First-principles data

formula, symmetry, case, method, result
Ni15PtGe4, P4/mmm, -, r2SCAN meta-GGA, bulk modulus 211 GPa
barium monoferrite, Cmc21, -, "Meep, on r2SCAN+U with the gap of HSE06", wire-grid extinction ratio at 248 nm 17.6 dB; wire-grid transmittance at 248 nm 54 %
iron diboride, Pnma, -, r2SCAN meta-GGA, lattice thermal conductivity in its best direction at 300 K by the Boltzmann equation in r2SCAN 57.00 W/(m K); rise in the lattice thermal conductivity in r2SCAN at 300 K with one isotope of each element 5.2 %
Sr2Sb, I4/mmm, (100) facet, r2SCAN+rVV10, work function 2.73 eV